DFT results

We ran ωB97M-V//r²SCAN+rVV10 on the reaction HfCp2Me2 → Hf(C5H5)2Me* + Me* (HfCp2Me2 = bis(cyclopentadienyl)dimethylhafnium) on hydroxylated m-ZrO2(-111) with 4.5 × 10¹⁴ bridging OH/cm² (1.33 nm² supercell) (remark: r2SCAN+rVV10 missed its lab check on barriers; a lower path may exist) and found that its ΔE‡ relative to the separated reactants is -0.57 eV.
When the reaction [C5H7O2]* + AlMe2(OiPr) → Me* + [C5H7O2]AlMe(OiPr)* (AlMe2(OiPr) = isopropoxodimethylaluminium) at a full inhibitor layer of acetylacetone (enol) (bound by Hacac + OH* → C5H7O2* + H2O; 3.6 per nm²) on amorphous Al2O3 with 7.2 OH per nm² (1.11 nm² cell) is calculated with optB88-vdW//r²SCAN+rVV10 (remark: not checked against measurements; a higher saddle may lie on the way; an unconfirmed saddle; one patch of a glass that a learned potential made; the slab has a lower form), the ΔE‡ relative to the separated reactants is 0.57 eV and the activation barrier from the adsorbed state is 2.30 eV.
We ran optB88-vdW//r²SCAN+rVV10 on the reaction MoO2Cl2 → MoO2Cl2* (in which the surface's O-Si bond parts) at a full inhibitor layer of (dimethylamino)trimethylsilane (bound by SiMe3(NMe2) → SiC3H9* + C2H6N*; 0.7 per nm²) on dried a-SiO2 substrate with strained Si exposed at the surface and free OH at 1.4 groups/nm² (1.45 nm² supercell) (remark: not checked against measurements; an unconfirmed saddle; one patch of a glass that a learned potential made; the slab has a lower form) and found that its ΔE‡ relative to the separated reactants is -0.12 eV and its activation barrier from the adsorbed state is 0.89 eV.
We ran rev-vdW-DF2//r²SCAN+rVV10 on the reaction Ru(tmm)(CO)3 → Ru(tmm)(CO)2* + CO* (Ru(tmm)(CO)3 = tricarbonyl(trimethylenemethane)ruthenium) at a full inhibitor layer of bis(dimethylamino)dimethylsilane (bound by SiMe2(NMe2)2 → SiC6H17N2* + ½ H2; 2.0 per nm²) on bare Mo(110) slab (1.54 nm² supercell) (remark: not checked against measurements; from a constrained structure, not a true saddle; the inhibitors move aside, over an unknown barrier; the top may be a constrained point on the way into the layer) and found that its ΔE‡ relative to the separated reactants is -0.03 eV and its shift of the transition-state energy by the inhibitor, inhibited less uninhibited surface, each at its best site is 4.73 eV.
We ran r²SCAN+rVV10 on the reaction [C4H9S]* + RuO4 → [C4H9S]ORuO3* at a full inhibitor layer of butanethiol (bound by BuSH → C4H9S* + ½ H2; 5.6 per nm²) on bare TiN(100) (1.78 nm² cell) (remark: not checked against measurements; the reference layer relaxed to a lower form; the top may be a constrained point on the way into the layer) and found that its ΔE‡ relative to the separated reactants is 0.54 eV.
We ran optB88-vdW//r²SCAN+rVV10 on the reaction Ru(EtCp)2 → C14H17Ru* + H* (by C-H scission; Ru(EtCp)2 = bis(ethylcyclopentadienyl)ruthenium) at a full inhibitor layer of trimethoxy(propyl)silane (bound by Si(nPr)(OMe)3 → SiC5H13O2* + CH2O* + ½ H2; 2.0 per nm²), less one molecule per cell, on bare W(110) slab (1.48 nm² supercell) (remark: not checked against measurements; the reference layer relaxed to a lower form) and found that its ΔE‡ relative to the separated reactants is -1.26 eV, its activation barrier from the adsorbed state is 0.42 eV, its shift of the transition-state energy by the inhibitor, inhibited less uninhibited surface, each at its best site is 1.86 eV and its reaction energy from the separated reactants to the adsorbed products is -2.14 eV.
When the reaction Ru(chd)(CO)3 → Ru(chd)(CO)2* + CO* (Ru(chd)(CO)3 = tricarbonyl(1,3-cyclohexadiene)ruthenium) at a full inhibitor layer of pyridine (bound by pyridine → pyridine*; 2.5 per nm²), less one molecule per cell, on bare Ru(0001) (1.57 nm² cell) is calculated with r²SCAN+rVV10 (remark: not checked against measurements; from a constrained structure, not a true saddle; other bonds change too), the ΔE‡ relative to the separated reactants is -4.04 eV and the shift of the transition-state energy by the inhibitor, inhibited less uninhibited surface, each at its best site is 0.02 eV.
When the reaction Ru(tmm)(CO)3 → Ru(tmm)(CO)2* + CO* (Ru(tmm)(CO)3 = tricarbonyl(trimethylenemethane)ruthenium) at a full inhibitor layer of bis(dimethylamino)dimethylsilane (bound by SiMe2(NMe2)2 → SiC6H17N2* + ½ H2; 0.7 per nm²) on bare Co(0001) slab (1.47 nm² supercell) is calculated with r²SCAN+rVV10 (remark: not checked against measurements; from a constrained structure, not a true saddle), the ΔE‡ relative to the separated reactants is -2.48 eV and the shift of the transition-state energy by the inhibitor, inhibited less uninhibited surface, each at its best site is 0.19 eV.